First-principles data

With r2SCAN+rVV10, we obtain for the reaction HF(g) → HF(surface, split or whole) on initially clean monoclinic WO3(001) with 3.7 HF per nm² adsorbed (periodic surface cell, 1.08 nm² in area) (remark: not checked against measurements) a coverage-averaged reaction energy, 0 → this coverage of -1.07 eV and a mean reaction energy between 2.8 nm⁻² and this coverage of -1.13 eV. Calculations on the reaction O(surface) + 2 HF(g) → 2 F(surface) + H2O(g) on initially adsorbate-free β-Ga2O3(010) surface in a rearranged configuration, with O atoms replaced at an areal density of 10.2 nm⁻², each by 2 F (periodic surface cell, 1.37 nm² in area) with RPBE//r2SCAN+rVV10 (remark: not checked against measurements; a rebuilt layer, which a real surface needn't reach) yield a mean reaction energy between 7.3 nm⁻² and this coverage of -0.54 eV.